Simulation summary

At the MACE-MPA-0 (machine-learned potential) level, a (110) slab of ordered Zr0.25Ti0.75N (space group P4/mmm) (film 8.6 angstroms in thickness) shows a surface formation energy of 1.22 J m-2.

According to DFT (PBEsol), a (100) slab of CoAuSi2 (space group Pmn21) (film 10.5 angstroms in thickness) (remark: doubtful: it includes the strain energy of another functional's geometry) has a surface formation energy of 1.77 J m-2.

At the rev-vdW-DF2 level, a (110) slab of ordered PbTe0.5S0.5 (space group P4/mmm) (film 12.6 angstroms in thickness) (remark: doubtful: it includes the strain energy of another functional's geometry) shows a surface formation energy of 0.23 J m-2.

According to SCAN, a (11-20) slab of MgPbO3 (space group R3c) (film 10.8 angstroms in thickness) (remark: doubtful: it includes the strain energy of another functional's geometry) has a surface formation energy of 1.39 J m-2.